{"compound": "gas-phase reaction Si(CH3)3(NHSi(CH3)3) + SiF(OSiH3)3 → SiF(CH3)3 + Si(CH3)3(NHSi(OSiH3)3)", "system": "second reactant: a molecular model of a fluoride; surface modeled: silica", "method": "PW6B95-D3(BJ)//ωB97X-D3(BJ)", "remark": "not checked against measurements; part of the path wasn't followed, so the barrier may be higher", "singlet TS enthalpy relative to isolated reactants (T = 298 K) [kJ/mol]": 77.3}
{"compound": "the gas-phase reaction Ga(NEt2)3 → GaH(NEt2)2 + EtN=CHMe", "method": "CCSD(T)//PBE0-D3(BJ)", "remark": "not checked against measurements", "enthalpy of activation, ΔH‡, at T = 298 K for one step [kJ/mol]": 167.4}